First-principles data

When the reaction Ru(CH2CHCHCH2)(PhEt)* + O* → Ru(cyclo[C(CH2CH2)CHCHCHCHCH])(CH2CHCHCH2)* + OH* on Ru(10-15) precovered with 5.9 O per nm² (1.69 nm² cell, PhEt: ethylbenzene) is calculated with r2SCAN+rVV10//rev-vdW-DF2 (remark: the same calculation in rev-vdW-DF2 missed its lab check on clean surfaces' barriers; the layer rearranges into a higher form than its reference, and a lower one may exist; the search may have missed a lower arrangement of the layer; the clean surface's cell may differ in width; the clean surface's value is doubtful; further bonds break past the saddle), the energy of the transition state less that on the clean surface, both relative to the gas is 2.22 eV.